Within r2SCAN ΔSCF, F on N's site next to a vacancy of Ga in wurtzite GaN [P63mc] (charge -1, atom: F with 3 Ga at 2.06 to 2.09 Å, part of the defect) (remark: such values missed their lab check, which had only other elements) is found to have a F 1s core-level shift with respect to F_N in the +2 charge state of -1.18 eV, an initial-state F 1s binding-energy shift with respect to the F_N defect with charge +2 of -1.42 eV and a final-state relaxation contribution to the F 1s BE shift (reference: F on the N sublattice at charge +2) of 0.24 eV.

Within PBE0-D3(BJ) on r2SCAN+rVV10 geometries, one Ar atom in amorphous SiO2 (remark: not checked against measurements; a learned potential made the glass) is found to have a gas permeation barrier, taken as the maximum insertion energy along the easiest path through the glass with respect to the free gas (median of 5 supercells) of 1.20 eV and a median diffusion barrier over 5 cells (highest point on the lowest-barrier path through the glass, relative to the lowest-energy site) of 1.39 eV.